Simulation summary

When one H trapped in an O vacancy in amorphous Ga2O3 (q = +1, H–Ga = 1.62 and 1.92 Å, nearest O at 2.38 Å from H) is calculated with r2SCAN meta-GGA (remark: a learned potential made the glass; this method's wavenumbers just missed their lab check), the ω_max of H (harmonic) is 1666 cm-1 and the Bader charge on H is -0.46 e.
When gold at an interstitial site (Au_{i}) in alpha-quartz SiO2 (P3221) (spin-polarized, total moment 0 μB at charge state +1 and 1 μB at charge state 0) is calculated with r2SCAN meta-GGA (remark: one charge is never the lowest (negative U); such values missed their lab check), the PL band width W(0 K) for hole capture by the 0 state is 0.55 eV.
We ran ωB97M-V//r2SCAN+rVV10 on the etch step *Ti + *OH + HCl(g) → *Ti-Cl + H2O(g) (HCl turning OH into H2O; once the site has reacted with 1 HCl) on (110) face of rutile TiO2 without adsorbates (simulation cell with a 1.15 nm² cross-section parallel to the surface) (remark: not checked against measurements; a better way to the gas may need less; sensitive to the slab's thickness) and found that its reaction energy of the product desorption step is 1.95 eV.
We ran PBEsol on r2SCAN geometries on substitutional Al on the Ni site in amorphous Ni50Zr50 (averaged over sites) (remark: not checked against measurements; a learned potential made the glass; only 2 sites gave a value; sites were chosen for an easy hop of the host's atom) and found that its migration barrier into a neighboring Ni vacancy is 0.38 eV.